* gaseous NiHCl⁺, doublet, rearranged, cation of: chlorohydridonickel: ωB97X-D3(BJ) Ni-H distance 2.866 Å, Ni-Cl distance 2.300 Å, Cl-Ni-H angle 26 degrees
* NiH(acac) + AlH₂(acac) product channel of the gas-phase Ni(acac)2 + AlH₃ reaction, acac: acetylacetonate: ωB97X-D3(BJ) Ni-H distance (new bond in the first product) 1.53 Å, Ni-H Mayer bond order (new bond in the first product) 0.98, Hirshfeld charge on the Ni in the first product 0.32 e, Al-O distance (new bond in the second product) 1.84 Å, Al-O Mayer bond order (new bond in the second product) 1.38, Hirshfeld charge on the Al in the second product 0.41 e
* gaseous NiHF, name: fluorohydridonickel: ωB97X-D3(BJ) Ni-H distance 1.522 Å, Ni-F distance 1.755 Å, F-Ni-H angle 154 degrees
* gaseous NiHCl⁻, doublet, anion of: chlorohydridonickel: ωB97X-D3(BJ) Ni-H distance 1.535 Å, Ni-Cl distance 2.200 Å, Cl-Ni-H angle 180 degrees
* the gas-phase ligand exchange Ni(CH2CHCH2)2 + BH3 → NiH(CH2CHCH2) + BH2CH2CHCH2: ωB97X-D3(BJ) Ni-H distance (new bond in the first product) 1.49 Å, Ni-H Mayer bond order (new bond in the first product) 0.83, Hirshfeld charge on the Ni in the first product 0.13 e, B-C distance (new bond in the second product) 1.57 Å, B-C Mayer bond order (new bond in the second product) 1.07, Hirshfeld charge on the B in the second product 0.10 e